DFT results

GGA-PBEsol predicts that the (100) surface of TiW in Cmmm (9.4-Å-thick slab) has an average nearest-neighbor distance of 2.649 angstrom, a vertical distance between the film's topmost and bottommost nuclei of 7.745 angstrom and a minimum distance between any two atoms of 2.584 angstrom. GGA-PBE gives the (110) surface of B2 LaHg (16.6-Å-thick slab) an average nearest-neighbor distance of 3.329 angstrom, a vertical distance between the film's topmost and bottommost nuclei of 13.80 angstrom and a minimum distance between any two atoms of 3.248 angstrom. GGA-PBE predicts that the (110) surface of zinc blende ZnO (8.2-Å-thick slab) has an average nearest-neighbor distance of 1.941 angstrom, a vertical distance between the film's topmost and bottommost nuclei of 6.527 angstrom and a minimum distance between any two atoms of 1.871 angstrom. GGA-PBE predicts that the (11-20) surface of PtNiAl3 in P3m1 (6.2 Å film) has an average nearest-neighbor distance of 2.470 angstrom, a vertical distance between the film's topmost and bottommost nuclei of 4.242 angstrom and a minimum distance between any two atoms of 2.405 angstrom. GGA-PBEsol gives the (11-20) surface of Y3Si2I in P-3m1 (4.1-Å-thick slab) an average nearest-neighbor distance of 2.741 angstrom, a vertical distance between the film's topmost and bottommost nuclei of 2.283 angstrom and a minimum distance between any two atoms of 2.639 angstrom. GGA-PBEsol predicts that the (001) surface of rock salt titanium monocarbide in Fm-3m (6.4-Å-thick slab) has an average nearest-neighbor distance of 2.113 angstrom, a vertical distance between the film's topmost and bottommost nuclei of 4.342 angstrom and a minimum distance between any two atoms of 2.076 angstrom. GGA-PBEsol predicts that a (100) film of NbAl3 (about 8 Å thick, with Ga for the outermost Al) has an average nearest-neighbor distance of 2.675 angstrom, an out-of-plane distance between the outermost atoms of 5.811 angstrom and a shortest interatomic distance between a substituted site and the remainder of the film of 2.673 angstrom. GGA-PBEsol gives the (110) surface of Nb2Cr2CN in P4mm (6.4-Å-thick slab) (remark: doubtful) an average nearest-neighbor distance of 2.009 angstrom, a vertical distance between the film's topmost and bottommost nuclei of 4.672 angstrom and a minimum distance between any two atoms of 1.929 angstrom. GGA-PBEsol gives the (001) surface of Pt2Mo-type VNi2 (3.8-Å-thick slab) an average nearest-neighbor distance of 2.495 angstrom, a vertical distance between the film's topmost and bottommost nuclei of 2.527 angstrom and a minimum distance between any two atoms of 2.495 angstrom. GGA-PBE gives a (001) film of Ru2Al3 (about 7 Å thick, with Ni for the outermost Al) an average nearest-neighbor distance of 2.527 angstrom, an out-of-plane distance between the outermost atoms of 5.280 angstrom and a shortest interatomic distance between a substituted site and the remainder of the film of 2.503 angstrom. r²SCAN predicts that the (100) surface of ordered Ge0.5SiSn0.5C in I-4m2 (3.5-Å-thick slab) has an average nearest-neighbor distance of 1.954 angstrom, a vertical distance between the film's topmost and bottommost nuclei of 5.729 angstrom and a minimum distance between any two atoms of 1.769 angstrom. GGA-PBEsol predicts that a thin (110)-oriented layer of AuPt (approximately 8 Å thick, with Al on the outermost Au sites) has an average nearest-neighbor distance of 2.671 angstrom, an out-of-plane distance between the outermost atoms of 5.770 angstrom and a shortest interatomic distance between a substituted site and the remainder of the film of 2.646 angstrom. GGA-PBEsol gives the (110) surface of RbInS2 in I-42d (5.2-Å-thick slab) an average nearest-neighbor distance of 2.666 angstrom, a vertical distance between the film's topmost and bottommost nuclei of 3.793 angstrom and a minimum distance between any two atoms of 2.469 angstrom. GGA-PBE predicts that a thin (100)-oriented layer of Pt2Pd3 (parent-cubic {211} orientation, thickness of about 8 Å, with replacement of the outermost palladium by zinc) has an average nearest-neighbor distance of 2.643 angstrom, an out-of-plane distance between the outermost atoms of 6.806 angstrom and a shortest interatomic distance between a substituted site and the remainder of the film of 2.597 angstrom. r²SCAN predicts that the (100) surface of Al3PAs2 in I-4m2 (10.0-Å-thick slab) has an average nearest-neighbor distance of 2.391 angstrom, a vertical distance between the film's topmost and bottommost nuclei of 8.418 angstrom and a minimum distance between any two atoms of 2.326 angstrom. GGA-PBE gives a sheet of BiSc3Se2TeS3 an average nearest-neighbor distance of 2.633 angstrom, an out-of-plane distance between the outermost atoms of 6.487 angstrom, a unit cell dimension a of 3.921 angstrom, a b-axis length of 6.830 angstrom, an average bond length from Te to its 3 closest atoms of 2.902 angstrom and an average bond length from S to its 3 closest atoms of 2.556 angstrom. GGA-PBEsol predicts that the (001) surface of hafnia (HfO2) in Pbca (10.1-Å-thick slab) has an average nearest-neighbor distance of 2.040 angstrom, a vertical distance between the film's topmost and bottommost nuclei of 9.309 angstrom and a minimum distance between any two atoms of 1.953 angstrom. GGA-PBEsol gives a thin (0001)-oriented layer of Fe3Sn (approximately 8 Å thick, with Ga on the outermost Sn sites) an average nearest-neighbor distance of 2.478 angstrom, an out-of-plane distance between the outermost atoms of 6.427 angstrom and a shortest interatomic distance between a substituted site and the remainder of the film of 2.669 angstrom. GGA-PBEsol predicts that a thin (110)-oriented layer of ordered Hg0.5Mg0.5S (parent-cubic {100} orientation, thickness of about 11 Å, with replacement of the outermost mercury by lead) has an average nearest-neighbor distance of 2.599 angstrom, an out-of-plane distance between the outermost atoms of 9.309 angstrom and a shortest interatomic distance between a substituted site and the remainder of the film of 2.747 angstrom. GGA-PBEsol gives the (110) surface of MgV2O6 in C2/m (6.5 Å film) an average nearest-neighbor distance of 1.714 angstrom, a vertical distance between the film's topmost and bottommost nuclei of 5.145 angstrom and a minimum distance between any two atoms of 1.634 angstrom. GGA-PBE predicts that the (100) surface of titanium orthosilicate (TiSiO4) in Cmmm (12.6-Å-thick slab) has an average nearest-neighbor distance of 1.786 angstrom, a vertical distance between the film's topmost and bottommost nuclei of 12.18 angstrom and a minimum distance between any two atoms of 1.682 angstrom. GGA-PBEsol predicts that the (001) surface of HfTi2V2N5 in Immm (22.4-Å-thick slab) has an average nearest-neighbor distance of 2.047 angstrom, a vertical distance between the film's topmost and bottommost nuclei of 21.04 angstrom and a minimum distance between any two atoms of 1.954 angstrom. GGA-PBEsol predicts that the (11-20) surface of ZnSnBi2 in R3m (6.9 Å film) has an average nearest-neighbor distance of 2.780 angstrom, a vertical distance between the film's topmost and bottommost nuclei of 5.166 angstrom and a minimum distance between any two atoms of 2.688 angstrom. GGA-PBEsol gives the (001) surface of Ni3Sn2Sb2 in C2/m (15.3-Å-thick slab) an average nearest-neighbor distance of 2.555 angstrom, a vertical distance between the film's topmost and bottommost nuclei of 13.44 angstrom and a minimum distance between any two atoms of 2.438 angstrom. GGA-PBEsol gives a thin (0001)-oriented layer of Mn3Ir (approximately 8 Å thick, with Al on the outermost Mn sites) an average nearest-neighbor distance of 2.462 angstrom, an out-of-plane distance between the outermost atoms of 6.455 angstrom and a shortest interatomic distance between a substituted site and the remainder of the film of 2.564 angstrom. PBE+D3(BJ) gives a 2D sheet of BiSbTe3 in R3m (3L) an average nearest-neighbor distance of 3.053 angstrom, an out-of-plane distance between the outermost atoms of 27.54 angstrom and an average spacing between neighboring layers of 10.05 angstrom. GGA-PBE gives the (100) surface of γ′-Cu3Al (8.5-Å-thick slab) an average nearest-neighbor distance of 2.577 angstrom, a vertical distance between the film's topmost and bottommost nuclei of 6.504 angstrom and a minimum distance between any two atoms of 2.567 angstrom. GGA-PBE predicts that the (100) surface of ordered Hf1.5Ti0.5NbN3 in C2/m (20.0-Å-thick slab) has an average nearest-neighbor distance of 2.181 angstrom, a vertical distance between the film's topmost and bottommost nuclei of 18.09 angstrom and a minimum distance between any two atoms of 2.100 angstrom. GGA-PBE gives the (100) surface of ordered SrZr0.5Ti0.5O3 in I4/m (5.7-Å-thick slab) an average nearest-neighbor distance of 2.024 angstrom, a vertical distance between the film's topmost and bottommost nuclei of 4.818 angstrom and a minimum distance between any two atoms of 1.776 angstrom. r²SCAN predicts that the (100) surface of orthorhombic zinc silicon nitride (10.5-Å-thick slab) has an average nearest-neighbor distance of 1.760 angstrom, a vertical distance between the film's topmost and bottommost nuclei of 8.967 angstrom and a minimum distance between any two atoms of 1.636 angstrom. GGA-PBE gives the (110) surface of PtNiSi2 in Pmc21 (9.0-Å-thick slab) an average nearest-neighbor distance of 2.319 angstrom, a vertical distance between the film's topmost and bottommost nuclei of 7.729 angstrom and a minimum distance between any two atoms of 2.249 angstrom. GGA-PBEsol predicts that a thin (11-20)-oriented layer of ordered Mg0.5Zn0.5Se (approximately 10 Å thick, with O on the outermost Se sites) has an average nearest-neighbor distance of 2.163 angstrom, an out-of-plane distance between the outermost atoms of 6.630 angstrom and a shortest interatomic distance between a substituted site and the remainder of the film of 1.884 angstrom.